Simulation summary

According to r2SCAN, diffusion of interstitial chlorine in Ru2Al3 (I4/mmm) (at the highest saddle for diffusion within the (001) plane, Cl next to 5 Al and 1 Ru, host Ru displaced off the lattice sites) has an energy ħω of the lower of the two Cl modes transverse to the diffusion path (frozen lattice) of 36 meV and an upper local-mode energy ħω_⊥ of chlorine transverse to the path (frozen host) of 62 meV. At the r2SCAN+rVV10 level, a (111)-cut slab of cubic ZrO2 (P-43m) with 4 cationic layers and vacuum on both sides (bare, held to its symmetry) (remark: not checked against measurements; keeps its phase only while its symmetry is held) shows an average Bader charge per cation in cation layer 1 from the higher-E_vac surface of 2.68 e, an average Bader charge per cation in cation layer 2 from the higher-E_vac surface of 2.70 e, an average Bader charge per cation in cation layer 3 from the higher-E_vac surface of 2.70 e and an average Bader charge per cation in cation layer 4 from the higher-E_vac surface of 2.68 e.